Computed values

Compound & System & Theory & Remark & Classical h⁺ capture barrier (CCD curve crossing, q$_{initial}$ = +1) [eV] \\
\hline
monoclinic HfO$_2$ & C–vacancy defect pair (C$_{\mathrm{O}}$–V$_{\mathrm{O}}$), first O site 4-coordinate by Hf, mean 2.20 Å, second O site 3-coordinate by Hf, mean 2.08 Å, spin-only moments 0 μB (charge +2) and 1 μB (charge +1), charge +2 in a higher-lying local minimum & HSE & one charge is never the lowest (negative U); a lower electronic state was found; the carrier changes its orbital on the way; one vibration describes it poorly; the host also self-traps holes; such barriers missed their lab check, and real ones can be far lower & 0.07 \\